{"formula": "Σ3 (111)[1-10] symmetric tilt CSL boundary in CsCl-type RuAl with Al substituted by Cu", "case": "one solute atom per 0.62 nm²", "xc": "DFT (r2SCAN)", "remark": "not checked against measurements", "min E_seg vs. substitutional solute in bulk RuAl (E_seg < 0: segregation favored) [eV]": -0.65}